Computed values

Crystal & Symmetry & Case & Method & Remark & Result \\
\hline
Mo₃VSe₃Te₅ & P3m1 & - & LDA & - & density of states within about 0.4 eV of the Fermi energy 0.202 states/eV per atom; spin polarization P close to the Fermi level -19.12 %; maximum local spin moment 1.109 μB \\
intermetallic TaNbCu₃Al₃ & P4mm & - & LDA & - & density of states within about 0.4 eV of the Fermi energy 0.559 states/eV per atom \\
9R-BaRuO₃ & - & Hf(Ru) (site 1 of 2), sublattice concentration 1/6 & HSE06 & - & density of states within about 0.4 eV of the Fermi energy 0.317 states/eV per atom \\
intermetallic TiNiAl₂ & P4/mmm & Ti(Ni)[0], 32-atom simulation cell & HSE06 & - & density of states within about 0.4 eV of the Fermi energy 0.400 states/eV per atom \\
BaGaP₂O₈ & C2/m & Ge(P), sublattice concentration 1/6 & N12 & - & density of states within about 0.4 eV of the Fermi energy 0.799 states/eV per atom \\
zirconium zinc nitride Zr₃Zn₃N & Fd-3m & - & optB88-vdW & - & density of states within about 0.4 eV of the Fermi energy 0.670 states/eV per atom \\
intermetallic La₂IrIn₈ & P4/mmm & - & SOGGA & - & density of states within about 0.4 eV of the Fermi energy 0.413 states/eV per atom \\
intermetallic Co₆Ni₃Cu & Amm2 & - & PBEsol & - & density of states within about 0.4 eV of the Fermi energy 1.025 states/eV per atom; spin polarization P close to the Fermi level -66.78 %; maximum local spin moment 1.687 μB \\
calcium nickel silver antimonide Ca₂Ni₃AgSb₄ & P-4m2 & - & LDA & - & density of states within about 0.4 eV of the Fermi energy 0.478 states/eV per atom \\
A15 V₃As & Pm-3n & - & MS2 & - & density of states within about 0.4 eV of the Fermi energy 0.690 states/eV per atom \\
intermetallic MgSn₂ & R32 & - & PBEsol & doubtful & density of states within about 0.4 eV of the Fermi energy 0.440 states/eV per atom \\
TiNbPd14 & Cmmm & - & r2SCAN & doubtful & density of states within about 0.4 eV of the Fermi energy 0.673 states/eV per atom \\
Mo₄ReS₉Te & Cm & - & rVV10 & - & density of states within about 0.4 eV of the Fermi energy 0.495 states/eV per atom; spin polarization P close to the Fermi level 4.72 %; maximum local spin moment 0.288 μB \\
Y6SbP2Se3 & P-1 & As substituting for P, 1 in 6 & r2SCAN & - & density of states within about 0.4 eV of the Fermi energy 0.316 states/eV per atom \\
intermetallic BaSr₃Au₄Sn₄ & C2/m & - & r2SCAN & - & density of states within about 0.4 eV of the Fermi energy 0.522 states/eV per atom \\
titanium tantalum tungsten nitride Ti₂TaW₃N₆ & Pmm2 & Ta(W)[0] (site 2 of 2), 24-atom simulation cell & SCAN+rVV10 & - & density of states within about 0.4 eV of the Fermi energy 0.116 states/eV per atom \\